Calculated properties

crystal & symmetry & system & functional & result \\
\hline
Pt-Ag compound Pt2Ag & P3, #143 & Co atom occupying a Pt lattice site (site 1 of 4), substitution level 1/24 & r2SCAN & density of states within about 0.4 eV of the Fermi energy 0.741 states/eV per atom; spin polarization near E_F -2.57 %; total magnetic moment per cell 3.194 μ_B; maximum spin magnetic moment on a single atom 2.335 μ_B \\
Ba2SiSe4 & Ama2, #40 & neutral Si monovacancy, supercell of 28 atoms & HSE06 & calculated largest energy gap near the Fermi level 2.288 eV; calculated energy gap between occupied and unoccupied states 2.288 eV \\